Calculated properties

crystal, space group, case, theory, remark, result
Cu₉Ag, "P4/m, #83", "(110) facet, 12.2 Å film", DFT-PBEsol, -, surface energy γ 1.93 J/m²
Pt₈Mo₂VNb, "Fmmm, #69", -, DFT (LDA), doubtful: it includes the strain energy of another functional's geometry, enthalpy of mixing ΔH_mix from the Pmmm end members NbMoPt₄ and VMoPt₄ -0.795 meV per atom
ZnRh₄La₂Ge₃, "C222, #21", "Si dopant on a Ge site (Si_{Ge}) (4-fold site), 1 in 9", DFT-r2SCAN, -, a 6.000 Å; length of lattice vector b 6.001 Å; unit cell dimension c 10.24 Å; mean distance between the dopant and its 4 nearest neighbours 2.412 Å; volume change per atom -0.430 %
Co₄WTi, "P6̄m2, #187", "neutral vacant Co site (Va_{Co}) (site 3 of 3), 36-atom cell, from the pure elements", DFT-PBEsol, -, defect formation energy 1.84 eV
GeSb₄STe₆, "P3̄m1, #164", "Bi dopant on a Sb site (Bi_{Sb}) (next to 6 Te), 1 in 12", PET-OMat-S (machine-learned potential), doubtful: it includes the strain energy of another functional's geometry, substitution energy E_sub -0.22 eV
InCuCa, "P31m, #157", -, DFT-r2SCAN, -, a 7.413 Å; unit cell dimension c 4.160 Å
ULi₂N₂, "P3̄m1, #164", "(112̄0) facet, 5.2 Å film", r2SCAN+SOC, -, workfunction 2.96 eV
Tl2ReCl6, Fm-3m, "(111) surface, 5.6 Å film", DFT-HSE06, not the ground state, EA 4.07 eV